[MVS] C6N4 (space group P2_1/c, no. 14), (010)-plane biaxial strain: +1.6%, cell clamped out of plane (remark: doubtful): hole mass (harmonic mean over directions) = 2.301 m_e
[r2SCAN+rVV10] C4H12F4O2Se2Pb2 (space group P-1), at 4.5 GPa: hole mass (harmonic mean over directions) = 3.954 m_e
[DFT-r2SCAN] OsCsBr6 (space group R-3m, no. 166): hole mass (harmonic mean over directions) = 2.140 m_e, largest spin moment on one atom = 2.094 μB
[DFT-PBEsol] Y3GaO6 (space group Cmc21), +2.4% uniaxial strain along [100] (remark: doubtful): hole mass (harmonic mean over directions) = 1.804 m_e
[TM] CO2 (space group P4_2/mnm, no. 136) (remark: doubtful): hole mass (harmonic mean over directions) = 3.020 m_e
[DFT-PBEsol] La2O3 (space group Pnma, no. 62): hole mass (harmonic mean over directions) = 2.470 m_e
[r2SCAN+D3(BJ)] C6H7NO3 (space group P2_1/m, no. 11), pressure: 1.5 GPa (remark: doubtful): hole mass (harmonic mean over directions) = 2.237 m_e
[DFT-r2SCAN] Zr2BiKO6 (space group R3, no. 146) (remark: doubtful): hole mass (harmonic mean over directions) = 5.719 m_e
[rev-vdW-DF2] Bi6S2Te7 (space group C2/m) (remark: doubtful: the gap is so narrow that the bands may be inverted): hole mass (harmonic mean over directions) = 0.199 m_e
[DFT-r2SCAN] KCd2InS4 (space group I-42m) (remark: doubtful: it relaxed to a cell whose proportions differ from the given one's by over 8%): hole mass (harmonic mean over directions) = 0.687 m_e, shear modulus (Hill average) = 9.03 GPa, Young's modulus (Hill average) = 24.83 GPa, elastic constant C11 = 84.28 GPa, elastic constant C12 = 47.70 GPa
[optB88-vdW] ordered CuGa0.5Al0.5O2 (space group P-3m1, no. 164), (0001)-plane biaxial strain: +1.6%, cell clamped out of plane (remark: doubtful): hole mass (harmonic mean over directions) = 4.120 m_e
[r2SCAN+D3(BJ)-ATM] C6H4ClNO2 (space group P-1, no. 2), pressure: 1.5 GPa: hole mass (harmonic mean over directions) = 3.892 m_e